Relaxed structures from a DFT study of the aqueous cleavage of the Si-N bond of SiF3-NHSi(OH)3 (a cluster model of silicon nitride) by F⁻; 3 further explicit waters

They can include metastable forms and fragments. Learned potentials proposed many of the starting structures.

The reactants' complex (4 F, 10 H, 1 N, 6 O and 2 Si atoms, charge -1, singlet), relaxed in B3LYP-D4 in a continuum of water:
23
pbc="F F F"
O 1.858 2.2 1.635
Si 1.078 1.295 0.504
O 2.184 0.529 -0.403
O 0.174 2.415 -0.26
N 0.028 0.096 1.195
Si -1.551 0.202 1.697
F -1.913 1.648 2.262
F -2.664 -0.082 0.587
F -1.885 -0.85 2.848
F 1.539 -1.637 -1.514
O -0.915 -1.191 -2.208
O -1.387 1.479 -2.209
O 0.975 -2.644 0.824
H 2.5 1.754 2.206
H 1.936 -0.331 -0.88
H -0.424 2.098 -0.994
H 0.407 -0.87 1.189
H -1.454 -1.602 -1.516
H 0.031 -1.378 -1.943
H -1.243 0.494 -2.21
H -2.325 1.597 -1.995
H 1.802 -2.872 1.274
H 1.246 -2.35 -0.089

The products' complex (4 F, 10 H, 1 N, 6 O and 2 Si atoms, charge -1, singlet), relaxed in B3LYP-D4 in a continuum of water:
23
pbc="F F F"
O -1.945 -0.393 0.977
Si -1.794 0.902 -0.019
O -0.246 1.482 0.169
O -1.983 0.585 -1.611
N -3.055 1.968 0.38
Si 1.855 -1.31 1.76
F 2.346 -1.415 3.312
F 2.54 -2.815 1.429
F 2.902 -0.607 0.71
F 1.199 0.227 2.095
O 0.028 -0.793 -2.801
O 1.822 0.849 -1.568
O 0.346 -1.813 1.272
H 0.069 -0.691 -3.764
H 0.252 1.161 0.95
H -1.266 0.087 -2.084
H -3.288 2.734 -0.248
H 2.385 0.355 -0.946
H -3.201 2.239 1.35
H 0.296 -2.731 0.965
H 1.088 1.179 -0.999
H -1.135 -0.943 1.119
H 0.784 -0.258 -2.448

An intermediate (4 F, 10 H, 1 N, 6 O and 2 Si atoms, charge -1, singlet), relaxed in B3LYP-D4 in a continuum of water:
23
pbc="F F F"
O -2.416 0.268 2.42
Si -1.24 -0.286 1.409
O 0.138 -0.377 2.3
O -1.793 -1.762 0.956
N -0.989 0.639 -0.012
Si -0.289 2.195 -0.202
F 1.301 2.532 0.036
F -1.152 3.498 -0.692
F -0.599 2.587 1.425
F 0.082 1.855 -1.86
O 2.358 -0.687 0.747
O 1.378 -0.595 -1.858
O -0.358 -2.668 -1.18
H -2.277 1.155 2.783
H 0.974 -0.476 1.774
H -1.317 -2.164 0.185
H -1.118 0.115 -0.875
H 2.976 0.051 0.861
H 2.068 -0.631 -0.194
H 0.958 0.279 -2.003
H 1.997 -0.719 -2.594
H -0.913 -2.872 -1.947
H 0.233 -1.937 -1.479

An intermediate (4 F, 10 H, 1 N, 6 O and 2 Si atoms, charge -1, singlet), relaxed in B3LYP-D4 in a continuum of water:
23
pbc="F F F"
O 0.038 1.722 0.914
Si 1.335 0.75 0.782
O 2.418 1.354 -0.266
O 2.17 0.501 2.16
N 0.719 -0.828 0.193
Si -0.886 -1.606 1.069
F -1.217 -2.408 -0.394
F -2.259 -2.232 1.819
F -0.399 -0.79 2.501
F 0.076 -2.923 1.547
O -1.409 0.571 -2.099
O 1.061 1.685 -2.57
O -1.745 -0.162 0.509
H -1.595 0.274 -1.171
H 2.025 1.557 -1.16
H 1.661 0.091 2.878
H 1.456 -1.537 0.27
H 0.887 2.612 -2.793
H 0.516 -0.775 -0.811
H -0.812 1.203 0.859
H 0.167 1.289 -2.407
H -2.662 -0.13 0.814
H -1.544 -0.217 -2.646

An intermediate (4 F, 10 H, 1 N, 6 O and 2 Si atoms, charge -1, singlet), relaxed in B3LYP-D4 in a continuum of water:
23
pbc="F F F"
O 0.162 -1.941 1.229
Si -0.397 -0.376 1.399
O 0.081 0.081 2.915
O -2.028 -0.545 1.298
N 0.29 0.759 0.361
Si 0.246 0.9 -1.418
F -0.414 -0.667 -1.537
F 0.407 0.922 -3.118
F 1.01 2.415 -1.357
F -1.305 1.626 -1.559
O 2.682 -1.816 0.176
O -3.158 1.747 0.375
O 2.053 0.104 -1.521
H 2.914 -2.642 -0.276
H 1.807 -1.986 0.602
H -2.528 0.263 1.018
H -2.521 1.783 -0.375
H -0.342 -2.511 0.629
H 0.75 1.537 0.83
H -4.03 1.645 -0.036
H -0.232 -0.451 3.662
H 2.283 -0.64 -0.884
H 2.268 -0.208 -2.414

An intermediate (4 F, 10 H, 1 N, 6 O and 2 Si atoms, charge -1, singlet), relaxed in B3LYP-D4 in a continuum of water:
23
pbc="F F F"
O -0.901 2.132 -0.123
Si -1.625 0.739 0.353
O -1.627 -0.324 -0.897
O -3.178 1.081 0.774
N -0.966 0.08 1.796
Si 0.592 -0.448 2.268
F 1.024 -2.028 2.214
F 1.752 0.637 2.668
F 0.166 -0.617 3.892
F 1.531 1.603 -0.874
O 1.076 -2.225 -1.276
O 1.268 -0.359 0.56
O 0.438 0.04 -2.684
H 0.04 2.059 -0.441
H -0.968 -0.193 -1.619
H -3.774 1.407 0.084
H 0.932 0.718 -2.151
H 1.933 -2.624 -1.489
H 0.908 -1.566 -1.989
H 1.443 0.502 0.007
H -1.613 0.135 2.584
H 1.19 -1.138 -0.073
H 0.358 0.388 -3.584

An intermediate (4 F, 10 H, 1 N, 6 O and 2 Si atoms, charge -1, singlet), relaxed in B3LYP-D4 in a continuum of water:
23
pbc="F F F"
O 2.434 1.474 -0.109
Si 1.079 1.152 -0.964
O -0.161 1.955 -0.193
O 1.378 1.849 -2.424
N 0.767 -0.524 -1.03
Si -0.688 -1.32 -1.512
F -0.867 -1.875 -3.051
F -0.102 -2.839 -1.029
F -1.329 0.214 -2.043
F 2.145 0.795 2.528
O -0.229 0.956 2.403
O -2.017 -1.529 -0.497
O -1.335 -1.477 2.173
H 2.44 1.238 0.844
H -1.032 1.799 -0.595
H 0.842 1.553 -3.174
H -0.635 0.045 2.33
H 1.09 0.843 2.517
H -0.358 1.374 1.519
H -1.587 -1.567 1.222
H 1.512 -1.128 -0.688
H -2.663 -0.81 -0.557
H -0.683 -2.178 2.328

An intermediate (4 F, 10 H, 1 N, 6 O and 2 Si atoms, charge -1, singlet), relaxed in B3LYP-D4 in a continuum of water:
23
pbc="F F F"
O 0.201 -2.437 0.564
Si -0.734 -1.143 0.846
O -0.127 -0.064 1.886
O -2.147 -1.739 1.393
N -1.026 -0.323 -0.73
Si -1.835 1.499 -0.768
F -2.688 1.024 0.549
F -2.501 1.072 -2.197
F -2.634 2.965 -0.77
F 1.662 0.642 -1.101
O 2.292 0.909 1.402
O 2.332 -1.871 -0.935
O -0.362 2.203 -0.716
H 1.039 -2.303 0.033
H 0.79 0.319 1.761
H -2.844 -1.106 1.624
H -1.608 -0.937 -1.313
H 2.164 0.887 0.414
H 3.169 -1.935 -0.451
H 0.45 1.639 -0.846
H 2.168 -0.894 -1.05
H 2.365 1.847 1.635
H -0.125 -0.253 -1.23
